* Ti2VO6 (P42/mnm), neutral oxygen monovacancy (site 1 of 2), vs. pure elements, 36 atoms/cell: r²SCAN (remark: doubtful: it includes the strain energy of another functional's geometry) energy of formation 3.5 eV
* K3Au3As2 (R-3m), lead at the gold position, site fraction 1/12: GGA-PBEsol calculated occupied-unoccupied gap 0.000 eV
* V2O5 (vanadium(V) oxide) (C2/m), nitrogen at the oxygen position (3-fold site), site fraction 1/20: MS-B86bl total spin magnetic moment of the cell 1 Bohr magnetons, largest local magnetic moment (spin contribution) 0.564 Bohr magnetons
* AuAl(110) (I4/mcm), film thickness 12.3 Å: r2SCAN+SOC (remark: doubtful) electronic density of states near the Fermi level (within about 0.2 eV) 0.285 states/eV per atom
* V7W2Mo2 (C2/m): GGA-PBEsol lowest Γ-point phonon frequency excluding acoustic modes (imaginary reported as negative) 130.3 cm^-1
* Mg2AgGeTe4 (I-42m), silicon at the germanium position, site fraction 1/5: r2SCAN+SOC electronic density of states near the Fermi level (within about 0.4 eV) 0.246 states/eV per atom
* SnGe6 (R-3m), neutral antisite germanium on the tin sublattice, supercell size: 42 atoms, chemical potential limit: Ge-rich: MACE-MPA-0 (machine-learned potential) energy of formation 0.0 eV
* La2Cr2C3 (C2/m), copper at the chromium position, site fraction 1/8: PET-OMat-S (machine-learned potential) substitution energy E_sub 1.4 eV
* SiC (R3m), sheet, 3 layers: r2SCAN+rVV10 conduction-band effective mass 0.42 m_0
* Fr4AuBr3 (Cmmm), Zn substituting for Au, 1 in 4: HSE calculated maximum gap around the Fermi energy 2.916 eV, calculated occupied-unoccupied gap 0.449 eV, total spin magnetic moment of the cell 1 Bohr magnetons, largest local magnetic moment (spin contribution) 0.351 Bohr magnetons
* Fe3SnGe, (10-11) film, about 8 Å thick (on the ordered crystal's own axes), with Co for the outermost Fe: GGA-PBEsol electronic density of states near the Fermi level (within about 0.2 eV) 0.724 states/eV per atom, degree of spin polarisation around EF -4.07 %, largest local magnetic moment (spin contribution) 2.061 Bohr magnetons
* ordered Ag3Ga0.5Al0.5 (P4/mmm), cadmium at the silver position (next to 8 Ag and 4 Ga), site fraction 1/24: GGA-PBEsol electronic density of states near the Fermi level (within about 0.4 eV) 0.299 states/eV per atom